DFT results

DFT (r2SCAN) gives an O atom (bonded to 1 In and 3 Zn; to 1 In and 2 Zn without the defect; 2.95 Å from the defect) at interstitial H (charge -1; as H on metal; nearest metals Zn at 1.7 Å, Zn at 1.7 Å, Zn at 2.6 Å, Zn at 2.7 Å and Zn at 3.0 Å) in amorphous 2:1:3 indium-gallium-zinc oxide (remark: not checked against measurements; a learned potential made the glass; usually not the lowest form at this charge; includes a lasting rearrangement of the glass; without the cell's charged background, about 0.2 eV higher per unit of positive charge; with the core hole its sign may differ) an initial-state O 1s core-level binding energy shift relative to the O average in the defect-free film of -0.11 eV and an initial-state O 1s core-level binding energy shift relative to the same atom in the defect-free structure of 0.29 eV.

DFT (r2SCAN) gives an O atom (bonded to 2 In and 2 Zn; 2.80 Å from the defect) at an O vacancy holding one H (charge +1; as H on metal; the missing O was bonded to 3 In and 1 Zn; nearest metals In at 2.2 Å, In at 2.5 Å, Zn at 2.5 Å, In at 2.5 Å and In at 3.0 Å) in amorphous In-Ga-Zn oxide (In:Ga:Zn = 1:3:6) (remark: not checked against measurements; a learned potential made the glass; without the cell's charged background, about 0.2 eV higher per unit of positive charge; with the core hole its sign may differ) an initial-state O 1s core-level binding energy shift relative to the O average in the defect-free film of -0.17 eV and an initial-state O 1s core-level binding energy shift relative to the same atom in the defect-free structure of 0.10 eV.

DFT (r2SCAN) gives an O atom (bonded to 2 In and 1 Ga; 2.87 Å from the defect) at interstitial H (charge -1; as H on metal; nearest metals Ga at 1.6 Å, In at 2.4 Å, In at 3.1 Å, In at 3.3 Å and Ga at 3.6 Å) in amorphous In-Ga oxide (In:Ga = 3:1) (remark: not checked against measurements; a learned potential made the glass; usually not the lowest form at this charge; includes a lasting rearrangement of the glass; without the cell's charged background, about 0.2 eV higher per unit of positive charge; with the core hole its sign may differ) an initial-state O 1s core-level binding energy shift relative to the O average in the defect-free film of 0.13 eV and an initial-state O 1s core-level binding energy shift relative to the same atom in the defect-free structure of -0.08 eV.

DFT (r2SCAN) gives an O atom (bonded to 1 In and 2 Ga; 2.61 Å from the defect) at an O vacancy holding one H (charge -1; as H on metal; the missing O was bonded to 3 Ga; nearest metals Ga at 1.6 Å, Ga at 1.7 Å, Ga at 2.1 Å, Ga at 3.4 Å and Ga at 3.5 Å) in amorphous 1:4:1 indium-gallium-zinc oxide (remark: not checked against measurements; a learned potential made the glass; metals trap two of the electrons, and in HSE06 such forms are almost never as stable as charge +1; without the cell's charged background, about 0.2 eV higher per unit of positive charge; with the core hole its sign may differ) an initial-state O 1s core-level binding energy shift relative to the O average in the defect-free film of 0.03 eV and an initial-state O 1s core-level binding energy shift relative to the same atom in the defect-free structure of -0.18 eV.

DFT (r2SCAN) gives an O atom (bonded to 2 In and 2 Zn; 2.92 Å from the defect) at interstitial H (charge +1; as a hydroxyl; nearest metals Zn at 2.5 Å, Zn at 2.6 Å, Zn at 2.6 Å, In at 2.6 Å and In at 2.8 Å) in amorphous In-Zn oxide (In:Zn = 1:1) (remark: not checked against measurements; a learned potential made the glass; without the cell's charged background, about 0.2 eV higher per unit of positive charge; with the core hole its sign may differ) an initial-state O 1s core-level binding energy shift relative to the O average in the defect-free film of 0.56 eV and an initial-state O 1s core-level binding energy shift relative to the same atom in the defect-free structure of 0.43 eV.

DFT (r2SCAN) gives an O atom (bonded to 1 In, 2 Ga and 1 Zn; 3.98 Å from the defect) at interstitial H (charge -1; as a hydroxyl; nearest metals Ga at 2.4 Å, Zn at 2.5 Å, In at 2.6 Å, Zn at 2.8 Å and Zn at 2.8 Å) in amorphous In-Ga-Zn oxide (In:Ga:Zn = 1:3:2) (remark: not checked against measurements; a learned potential made the glass; metals trap two of the electrons, and in HSE06 such forms are almost never as stable as charge +1; without the cell's charged background, about 0.2 eV higher per unit of positive charge; with the core hole its sign may differ) an initial-state O 1s core-level binding energy shift relative to the O average in the defect-free film of 0.17 eV and an initial-state O 1s core-level binding energy shift relative to the same atom in the defect-free structure of 0.03 eV.

DFT (r2SCAN) gives an O atom (bonded to 1 Ga and 2 Zn; 2.40 Å from the defect) at an O vacancy holding two H (charge 0; as two H on metals; the missing O was bonded to 2 Ga and 1 Zn; nearest metals Ga at 1.8 Å, Ga at 1.9 Å, Zn at 2.4 Å, Zn at 2.6 Å and Ga at 3.4 Å) in amorphous Ga-Zn oxide (Ga:Zn = 1:1) (remark: not checked against measurements; a learned potential made the glass; includes a lasting rearrangement of the glass; with the core hole its sign may differ) an initial-state O 1s core-level binding energy shift relative to the O average in the defect-free film of -0.28 eV and an initial-state O 1s core-level binding energy shift relative to the same atom in the defect-free structure of 0.05 eV.

DFT (r2SCAN) gives an O atom (bonded to 3 In and 1 Zn; 3.98 Å from the defect) at interstitial H (charge -1; as H on metal; nearest metals In at 1.9 Å, In at 2.2 Å, In at 2.7 Å, In at 2.8 Å and Ga at 2.9 Å) in amorphous 3:2:1 indium-gallium-zinc oxide (remark: not checked against measurements; a learned potential made the glass; usually not the lowest form at this charge; without the cell's charged background, about 0.2 eV higher per unit of positive charge; with the core hole its sign may differ) an initial-state O 1s core-level binding energy shift relative to the O average in the defect-free film of -0.12 eV and an initial-state O 1s core-level binding energy shift relative to the same atom in the defect-free structure of -0.26 eV.

DFT (r2SCAN) predicts that an O atom (bonded to 2 Ga and 1 Zn; 2.95 Å from the defect) at an O vacancy holding two H (charge +2; as one H on metal and a hydroxyl; the missing O was bonded to 2 Ga and 1 Zn; nearest metals Zn at 1.7 Å, Ga at 1.8 Å, Ga at 3.1 Å, Ga at 3.3 Å and Ga at 3.3 Å) in amorphous ternary oxide containing gallium and zinc in a mole ratio of 2 to 1 (remark: not checked against measurements; a learned potential made the glass; includes a lasting rearrangement of the glass; without the cell's charged background, about 0.2 eV higher per unit of positive charge; with the core hole its sign may differ) has an initial-state O 1s core-level binding energy shift relative to the O average in the defect-free film of 0.47 eV and an initial-state O 1s core-level binding energy shift relative to the same atom in the defect-free structure of -0.11 eV.

DFT (r2SCAN) gives an O atom (bonded to 1 In and 2 Ga; 3.32 Å from the defect) at an O vacancy (charge 0; the missing O was bonded to 3 In and 1 Ga; nearest metals Ga at 1.8 Å, In at 2.0 Å, In at 2.0 Å, In at 2.8 Å and In at 3.6 Å) in amorphous ternary oxide containing indium and gallium in a mole ratio of 1 to 2 (remark: not checked against measurements; a learned potential made the glass; with the core hole its sign may differ) an initial-state O 1s core-level binding energy shift relative to the O average in the defect-free film of 0.13 eV and an initial-state O 1s core-level binding energy shift relative to the same atom in the defect-free structure of 0.15 eV.

DFT (r2SCAN) gives an O atom (bonded to 2 In and 1 Zn; 2.96 Å from the defect) at an O vacancy with one H 2.5 Å away (charge -1; as H on metal; the missing O was bonded to 4 In; the metals nearest to the vacant site are In at 1.9 Å, In at 2.0 Å, In at 2.5 Å, In at 2.7 Å and Ga at 3.6 Å) in underdense amorphous InGaZnO4 of density 5.53 g/cm³ (remark: not checked against measurements; a learned potential made the glass; metals trap two of the electrons, and in HSE06 such forms are almost never as stable as charge +1; includes a lasting rearrangement of the glass; without the cell's charged background, about 0.2 eV higher per unit of positive charge; with the core hole its sign may differ) an initial-state O 1s core-level binding energy shift relative to the O average in the defect-free film of -0.53 eV and an initial-state O 1s core-level binding energy shift relative to the same atom in the defect-free structure of -0.12 eV.

DFT (r2SCAN) predicts that an O atom (bonded to 2 In and 1 Ga; 3.29 Å from the defect) at an O vacancy holding two H (charge +2; as one H on metal and a hydroxyl; the missing O was bonded to 2 In and 1 Ga; nearest metals Ga at 1.9 Å, In at 2.2 Å, In at 2.2 Å, In at 3.4 Å and In at 3.7 Å) in amorphous In-Ga oxide (In:Ga = 2:1) (remark: not checked against measurements; a learned potential made the glass; without the cell's charged background, about 0.2 eV higher per unit of positive charge; with the core hole its sign may differ) has an initial-state O 1s core-level binding energy shift relative to the O average in the defect-free film of -0.04 eV and an initial-state O 1s core-level binding energy shift relative to the same atom in the defect-free structure of 0.11 eV.

DFT (r2SCAN) gives an O atom (bonded to 1 In, 1 Ga and 1 Zn; 3.65 Å from the defect) at an O vacancy (charge +2; the missing O was bonded to 2 In and 1 Ga; nearest metals In at 2.3 Å, In at 2.3 Å, Ga at 3.2 Å, Ga at 3.3 Å and Ga at 3.3 Å) in amorphous In-Ga-Zn oxide (In:Ga:Zn = 1:1:2) (remark: not checked against measurements; a learned potential made the glass; includes a lasting rearrangement of the glass; without the cell's charged background, about 0.2 eV higher per unit of positive charge; with the core hole its sign may differ) an initial-state O 1s core-level binding energy shift relative to the O average in the defect-free film of -0.17 eV and an initial-state O 1s core-level binding energy shift relative to the same atom in the defect-free structure of -0.28 eV.

DFT (r2SCAN) gives an O atom (bonded to 4 In; 2.79 Å from the defect) at an O vacancy holding one H (charge +1; as H on metal; the missing O was bonded to 2 In and 1 Zn; nearest metals Zn at 1.9 Å, In at 2.2 Å, In at 2.5 Å, Zn at 3.2 Å and In at 3.2 Å) in amorphous In-Zn oxide (In:Zn = 5:1) (remark: not checked against measurements; a learned potential made the glass; without the cell's charged background, about 0.2 eV higher per unit of positive charge; with the core hole its sign may differ) an initial-state O 1s core-level binding energy shift relative to the O average in the defect-free film of 0.17 eV and an initial-state O 1s core-level binding energy shift relative to the same atom in the defect-free structure of 0.11 eV.

DFT (r2SCAN) gives an O atom (bonded to 3 Ga; 2.70 Å from the defect) at an O vacancy with one H 3.2 Å away (charge -1; as H on metal; the missing O was bonded to 3 Ga; the metals nearest to the vacant site are Ga at 1.6 Å, In at 1.8 Å, Ga at 2.1 Å, Ga at 3.1 Å and Ga at 3.4 Å) in amorphous ternary oxide containing indium and gallium in a mole ratio of 1 to 5 (remark: not checked against measurements; a learned potential made the glass; metals trap two of the electrons, and in HSE06 such forms are almost never as stable as charge +1; without the cell's charged background, about 0.2 eV higher per unit of positive charge; with the core hole its sign may differ) an initial-state O 1s core-level binding energy shift relative to the O average in the defect-free film of 0.07 eV and an initial-state O 1s core-level binding energy shift relative to the same atom in the defect-free structure of -0.30 eV.

DFT (r2SCAN) gives an O atom (bonded to 3 In; 2.77 Å from the defect) at interstitial H (charge +1; as a hydroxyl; nearest metals In at 2.3 Å, In at 2.6 Å, In at 2.7 Å, In at 2.9 Å and In at 3.3 Å) in amorphous In-Ga-Zn oxide (In:Ga:Zn = 3:1:1) (remark: not checked against measurements; a learned potential made the glass; includes a lasting rearrangement of the glass; without the cell's charged background, about 0.2 eV higher per unit of positive charge; with the core hole its sign may differ) an initial-state O 1s core-level binding energy shift relative to the O average in the defect-free film of -0.94 eV and an initial-state O 1s core-level binding energy shift relative to the same atom in the defect-free structure of -0.35 eV.

DFT (r2SCAN) gives an O atom (bonded to 4 Zn; 3.55 Å from the defect) at an O vacancy (charge +2; the missing O was bonded to 1 Ga and 3 Zn; nearest metals Zn at 2.0 Å, Zn at 2.4 Å, Zn at 2.6 Å, Ga at 2.6 Å and Zn at 3.0 Å) in amorphous ternary oxide containing gallium and zinc in a mole ratio of 1 to 5 (remark: not checked against measurements; a learned potential made the glass; without the cell's charged background, about 0.2 eV higher per unit of positive charge; with the core hole its sign may differ) an initial-state O 1s core-level binding energy shift relative to the O average in the defect-free film of 0.31 eV and an initial-state O 1s core-level binding energy shift relative to the same atom in the defect-free structure of 0.11 eV.

DFT (r2SCAN) gives an O atom (bonded to 3 Ga; 2.72 Å from the defect) at interstitial H (charge +1; as a hydroxyl; nearest metals Ga at 2.4 Å, Ga at 2.5 Å, Ga at 2.9 Å, Ga at 3.1 Å and Zn at 3.3 Å) in amorphous ternary oxide containing gallium and zinc in a mole ratio of 5 to 1 (remark: not checked against measurements; a learned potential made the glass; without the cell's charged background, about 0.2 eV higher per unit of positive charge; with the core hole its sign may differ) an initial-state O 1s core-level binding energy shift relative to the O average in the defect-free film of 0.63 eV and an initial-state O 1s core-level binding energy shift relative to the same atom in the defect-free structure of 0.04 eV.

DFT (r2SCAN) predicts that an O atom (neighbours Zn at 1.83 Å (which has 3 O), Zn at 1.90 Å (4 O), Zn at 1.98 Å (4 O); 2.98 Å from the defect) at an O vacancy (charge +2; the missing O was bonded to 4 Zn; nearest metals Zn at 1.9 Å, Zn at 2.1 Å, Zn at 2.4 Å, Zn at 3.0 Å and Zn at 3.3 Å) in amorphous ternary oxide containing gallium and zinc in a mole ratio of 1 to 2 (remark: not checked against measurements; a learned potential made the glass; without the cell's charged background, about 0.2 eV higher per unit of positive charge; with the core hole its sign may differ) has an initial-state O 1s core-level binding energy shift relative to the O average in the defect-free film of -0.63 eV and an initial-state O 1s core-level binding energy shift relative to the same atom in the defect-free structure of -0.88 eV.

DFT (r2SCAN) predicts that an O atom (bonded to 4 In; 3.97 Å from the defect) at an O vacancy holding two H (charge 0; as two H on metals; the missing O was bonded to 3 In; nearest metals In at 2.1 Å, In at 2.2 Å, In at 2.2 Å, In at 3.0 Å and In at 3.4 Å) in amorphous 4:1:1 indium-gallium-zinc oxide (remark: not checked against measurements; a learned potential made the glass; with the core hole its sign may differ) has an initial-state O 1s core-level binding energy shift relative to the O average in the defect-free film of 0.44 eV and an initial-state O 1s core-level binding energy shift relative to the same atom in the defect-free structure of -0.04 eV.

DFT (r2SCAN) gives an O atom (bonded to 1 In, 1 Ga and 1 Zn; 2.76 Å from the defect) at an O vacancy holding two H (charge 0; as two H on metals; the missing O was bonded to 4 Zn; nearest metals Zn at 1.9 Å, Zn at 1.9 Å, Zn at 1.9 Å, Zn at 2.2 Å and Ga at 3.5 Å) in amorphous In-Ga-Zn oxide (In:Ga:Zn = 5:1:6) (remark: not checked against measurements; a learned potential made the glass; with the core hole its sign may differ) an initial-state O 1s core-level binding energy shift relative to the O average in the defect-free film of -0.27 eV and an initial-state O 1s core-level binding energy shift relative to the same atom in the defect-free structure of -0.14 eV.

DFT (r2SCAN) predicts that an O atom (bonded to 2 In, 1 Ga and 1 Zn; 2.83 Å from the defect) at interstitial H (charge -1; as H on metal; nearest metals Ga at 1.5 Å, Ga at 2.5 Å, Ga at 2.7 Å, In at 2.9 Å and In at 3.2 Å) in amorphous In-Ga-Zn oxide (In:Ga:Zn = 2:3:1) (remark: not checked against measurements; a learned potential made the glass; usually not the lowest form at this charge; without the cell's charged background, about 0.2 eV higher per unit of positive charge; with the core hole its sign may differ) has an initial-state O 1s core-level binding energy shift relative to the O average in the defect-free film of -0.65 eV and an initial-state O 1s core-level binding energy shift relative to the same atom in the defect-free structure of -0.09 eV.

DFT (r2SCAN) predicts that an O atom (bonded to 3 Ga; 3.77 Å from the defect) at an O vacancy with two H 2.2 and 4.7 Å away (charge +2; as one H on metal and a hydroxyl; the missing O was bonded to 2 In, 1 Ga and 1 Zn; the metals nearest to the vacant site are Zn at 2.0 Å, Ga at 2.1 Å, In at 2.5 Å, In at 2.9 Å and Ga at 3.2 Å) in amorphous 1:2:1 indium-gallium-zinc oxide (remark: not checked against measurements; a learned potential made the glass; without the cell's charged background, about 0.2 eV higher per unit of positive charge; with the core hole its sign may differ) has an initial-state O 1s core-level binding energy shift relative to the O average in the defect-free film of 0.37 eV and an initial-state O 1s core-level binding energy shift relative to the same atom in the defect-free structure of 0.06 eV.

DFT (r2SCAN) gives an O atom (bonded to 2 In and 2 Zn; 3.27 Å from the defect) at an O vacancy (charge 0; the missing O was bonded to 2 In and 2 Zn; nearest metals In at 1.5 Å, Zn at 2.0 Å, In at 2.5 Å, Zn at 2.5 Å and Zn at 3.3 Å) in amorphous ternary oxide containing indium and zinc in a mole ratio of 1 to 5 (remark: not checked against measurements; a learned potential made the glass; includes a lasting rearrangement of the glass; with the core hole its sign may differ) an initial-state O 1s core-level binding energy shift relative to the O average in the defect-free film of 0.30 eV and an initial-state O 1s core-level binding energy shift relative to the same atom in the defect-free structure of 0.08 eV.